DFT results

| Compound | Space group | experiment | Theory | Energy of formation [eV per atom] |
|---|---|---|---|---|
| SrNi4P12 | #204 | - | r2SCAN meta-GGA | -0.4 |
| HgZnSnTe4 | #82 | - | r²SCAN+rVV10 | -0.3 |
| SiSe2 | Ibam | SiSe2 (phase not stated): formation enthalpy -177.6 kJ/mol (single crystal, 298.15 K, fluorine combustion calorimetry) | HSE06 hybrid DFT | -0.5 |
| W5MoTe12 | #189 | - | HSE06 hybrid DFT | -0.2 |